Computed values

We ran r²SCAN on Na2 O5 Pb1 Sr2 (space group P-1, triclinic) and found that its ρ is 5.54 g/cm³, its formation energy with respect to competing phases is 29 meV per atom and its cohesive energy of the solid is 4.33 eV per atom.

We ran r²SCAN on Ir1 Mg2 (space group I4/mmm, tetragonal) and found that its ρ is 8.07 g/cm³, its cohesive energy of the solid is 3.87 eV per atom and its density of states at the Fermi level is 0.29 per eV per atom.